DFT results

r²SCAN+rVV10 gives a (101) slab of Ba10Bi4O3 (barium bismuth oxide) (space group I4/mmm) (terminated by a half layer of BaO over Ba and Bi) a work function φ of 2.07 eV.

r²SCAN+rVV10 with HSE06 band edges gives zinc on the tellurium site in hexagonal ZnTe (space group P63mc) (optimal growth conditions for forming the defect) a defect formation energy of the +2 charge state for E_F at the valence band edge of 1.40 eV, a defect formation energy of the +1 charge state for E_F at the valence band edge of 2.04 eV, a defect formation energy of the 0 charge state for E_F at the valence band edge of 2.72 eV, a defect formation energy of the -1 charge state for E_F at the valence band edge of 3.98 eV, a defect formation energy of the -2 charge state for E_F at the valence band edge of 5.70 eV and a defect formation energy of the -3 charge state for E_F at the valence band edge of 8.36 eV.

r²SCAN gives a (001) slab of BaMoO4 (barium molybdenum oxide) (space group C2/m) (terminated by O (out of BaO3) over O, from the bulk band edges) a valence band maximum below the vacuum level of 7.85 eV.

PBE0 gives gallium replacing aluminum neighboring magnesium replacing aluminum in corundum (Al2O3) an association energy (energy cost of separating the pair) for (Ga_Al-Mg_Al)^{2+} from Ga_Al^{1+} + Mg_Al^{1+} of 0.06 eV, an association energy (energy cost of separating the pair) for (Ga_Al-Mg_Al)^{1+} from Ga_Al^{0} + Mg_Al^{1+} of 0.03 eV, an association energy (energy cost of separating the pair) for (Ga_Al-Mg_Al)^{0} from Ga_Al^{0} + Mg_Al^{0} of 0.04 eV and an association energy (energy cost of separating the pair) for (Ga_Al-Mg_Al)^{1-} from Ga_Al^{0} + Mg_Al^{1-} of 0.01 eV.

r²SCAN+rVV10 with HSE06 band edges predicts that aluminum replacing antimony in SbPS4 (space group P-1) (2i site, fractional coordinates 0.41, 0.48, 0.84, growth regime where this defect forms most readily) (remark: further charges may be stable) has a defect formation energy of the 0 charge state for E_F at the valence band edge of 0.41 eV.

r²SCAN predicts that diffusion of zinc-site titanium via zinc vacancies in zinc-blende ZnSe (neutral) has an E_m (3D) of 1.23 eV and a highest saddle-point energy for solute jumps of 1.01 eV.

r²SCAN gives a (010) slab of LuBiO4 (lutetium bismuth oxide) (space group C2/c) (terminated by 2 O over Lu, from the bulk band edges) a valence band maximum below the vacuum level of 7.79 eV.

r²SCAN with HSE06 band edges predicts that oxygen replacing nitrogen in ScAlN2 (scandium aluminum nitride) (space group Pmc21) (Wyckoff site 2b, x = 0.5, y = 0.36, z = 0.1) has a ZPL energy for hole capture by the 0 charge state of 3.50 eV, an E_rel (h⁺ capture at q = 0) of 0.70 eV, a mean phonon energy E_ph for capture of a hole by the 0 charge state of 69 meV, a lower bound on the HR factor for hole capture at charge 0 of 10.2, a classical hole capture barrier from the configuration coordinate diagram (initial charge 0) of 2.80 eV and a photoluminescence peak energy for radiative recombination of a valence-band hole with the defect in charge state 0 of 2.80 eV.

r²SCAN+rVV10 gives Ge2As2Te5 (space group P-3m1) a calculated band-gap energy of 0.27 eV.

r²SCAN gives the (11-1) AgGeSiP3 surface (space group Cm) (terminated by AgGeSi over P) a work function φ of 4.24 eV.

r²SCAN+U+rVV10 gives Mn2SnBr6 (manganese tin bromide) (space group C2/m) an energy above the hull (EAH) of 30 meV atom⁻¹, a ρ of 4.44 g/cm³ and a ΔE_f with SOC of -1.080 eV/atom.

HSE predicts that interstitial H in Bi3Al5O12 (space group Ia-3d) has a charge-state transition level (1−/1+) referenced to the VBM of 2.94 eV and a charge-state transition level (1−/1+) under the CBM of 1.42 eV.

r²SCAN with HSE06 band edges gives chlorine replacing oxygen in Li8Ta2O9 (lithium tantalum oxide) (space group P-1) (2i position, fractional coordinates 0.42, 0.36, 0.06) (remark: further charges may be stable) a N_unpaired (q = +1) of 0.00 and a N_unpaired (q = 0) of 1.

r²SCAN+U gives a disordered solid solution of FeGaO3 (space group R-3c) a cell volume per atom of 9.9 A^3/atom.

HSE gives a native oxygen interstitial in matlockite-type NdOCl (remark: 4f levels left out) a charge-state transition level (0/2+) referenced to the VBM of 0.57 eV, a charge-state transition level (0/2+) under the CBM of 5.49 eV, a charge-state transition level (1−/0) referenced to the VBM of 3.26 eV, a charge-state transition level (1−/0) under the CBM of 2.80 eV, a charge-state transition level (2−/1−) referenced to the VBM of 3.28 eV and a charge-state transition level (2−/1−) under the CBM of 2.78 eV.

r²SCAN with HSE06 band edges predicts that aluminum replacing beryllium in SrBe3O4 (strontium beryllium oxide) (space group P-62c) (Wyckoff position 4f (1/3, 2/3, 0.57), most favorable growth conditions for the defect) has a defect formation energy of the +1 charge state for E_F at the valence band edge of -3.35 eV.

r²SCAN gives the (111) intermetallic VCrMnAl surface (space group F-43m) (terminated by a half layer of Cr over V) a work function φ of 4.02 eV.

r²SCAN+rVV10 predicts that the (10-10) intermetallic SrAgBi surface (space group P63/mmc) (terminated by Ag (out of AgBi) over Bi (out of AgBi) and 2 Sr) has an Ag surface-atom displacement along the outward normal, referenced to the slab center of -0.30 Å.

r²SCAN with HSE06 band edges predicts that chromium replacing aluminum in Ba2Al2O5 (barium aluminum oxide) (space group Imma) (Wyck. 4e, frac. coords [0, 0.25, 0.07]) (remark: The perfect crystal gains by a distortion that a defect or a carrier set off in another calculation, so it is probably unstable at 0 K, and these numbers are for the undistorted form) has a ZPL energy for hole capture by the 0 charge state of 2.28 eV, an E_rel (h⁺ capture at q = 0) of 1.41 eV, a mean phonon energy E_ph for capture of a hole by the 0 charge state of 59 meV, a lower bound on the HR factor for hole capture at charge 0 of 23.8, a classical hole capture barrier from the configuration coordinate diagram (initial charge 0) of 0.13 eV and a photoluminescence peak energy for radiative recombination of a valence-band hole with the defect in charge state 0 of 0.87 eV.

r²SCAN predicts that the (001) La5B2N6 surface (space group C2/m) (terminated by N over La) has a work function φ of 3.30 eV.

r²SCAN gives the (11-20) Chevrel-phase YbMo6S8 surface (terminated by a half layer of S over a half layer of S and Mo) a S surface-atom displacement along the outward normal, referenced to the slab center of 0.09 Å.

r²SCAN gives the (001) intermetallic TiCuGa2 surface (space group P4/mmm) (terminated by a half layer of Ga over TiCu) a work function φ of 4.20 eV.

r²SCAN predicts that hafnium hopping between interstitial positions in zinc-blende GaAs (+2 charge state, unpaired electrons: 2) (remark: The search reached its limit of time before it had tried every likely hop, so a lower path is likelier than usual; If the spin changes on the way, to 0 unpaired electrons, the barrier in r2SCAN could be as low as 0.98 eV; If the spin changes on the way, to 0 unpaired electrons, the barrier in HSE06 could be as low as 1.01 eV) has an E_m (3D) of 1.65 eV.

r²SCAN gives a (01-1) slab of In2O(PO4) (space group P-1) (terminated by O over O) a work function φ of 6.00 eV.

r²SCAN+rVV10 with HSE06 band edges predicts that aluminum replacing germanium in δ-GeS2 (space group I41/acd) (optimal growth conditions for forming the defect) (remark: further charges may be stable) has a defect formation energy with E_F halfway between the VBM and CBM of 0.41 eV.

HSE gives a (10-10) slab of La3WO6(BO3) (space group P63) (terminated by 2 O over O, from the bulk band edges) an E_vac − E_CBM of 3.14 eV.

r²SCAN+U on a learned potential's paths predicts that magnesium vacancy migration in Mg2VO4 (magnesium vanadium oxide) (space group I41/amd) (ion charge: 2, path: the easiest) has an activation barrier for hopping of 0.75 eV.

r²SCAN predicts that a (001) slab of CrRh2Se4 (chromium rhodium selenide) (space group C2/m) (terminated by a half layer of Se over a half layer of Cr, a half layer of Se and Rh) has a sphere-integrated magnetic moment of the topmost chromium atoms of 3.15 μB.

r²SCAN gives the (110) intermetallic LaFe4Al8 surface (space group I4/mmm) (terminated by 2 Al over 2 Al and 2 Fe) a work function φ of 4.03 eV.

HSE gives phosphorus replacing nitrogen neighboring a native gallium interstitial in wurtzite GaN a defect magnetic moment μ in the q = +3 state of 0 μB and a defect magnetic moment μ in the q = +1 state of 0 μB.

HSE gives Se on Zn's site in MgZnSe2 (space group Pmc21) a charge-state transition level (1+/2+) referenced to the VBM of 0.27 eV, a charge-state transition level (1+/2+) under the CBM of 2.73 eV, a charge-state transition level (0/1+) referenced to the VBM of 0.66 eV, a charge-state transition level (0/1+) under the CBM of 2.33 eV, a charge-state transition level (2−/0) referenced to the VBM of 1.88 eV and a charge-state transition level (2−/0) under the CBM of 1.12 eV.

r²SCAN gives the (111) surface of BaPd2Si2 (space group Cmcm) (ending in Si over Pd) a surface formation energy of 1.13 J m-2.